According to r2SCAN, the PtTa–a-HfO2 interface (remark: a learned potential made the glass) has a work function of the metal surface exposed by separating the interface of 4.26 eV and a W_sep (unrelaxed) of 3.06 J m⁻².

According to r2SCAN, IrPt on amorphous HfO2 (remark: a learned potential made the glass) has a work function of the metal surface exposed by separating the interface of 5.28 eV and a W_sep (unrelaxed) of 1.60 J m⁻².

At the r2SCAN level, the HfLa–a-HfSiO4 interface (remark: a learned potential made the glass) shows a work function of the metal surface exposed by separating the interface of 2.65 eV and a W_sep (unrelaxed) of 2.48 J m⁻².

At the r2SCAN level, the Be–a-HfSiO4 interface (remark: a learned potential made the glass) shows a work function of the metal surface exposed by separating the interface of 4.25 eV and a W_sep (unrelaxed) of 1.97 J m⁻².